First-principles data

Within vdW-DF-cx, HgF (I4/mmm) (at 0.5 GPa) (remark: without LO-TO splitting) is found to have an ω_max(Γ) of 316 cm⁻¹.
Within SevenNet-l3i5 (machine-learned potential), Pb3Mg3S2Se4 (No. 8) (remark: without LO-TO splitting) is found to have an ω_max(Γ) of 306 cm⁻¹.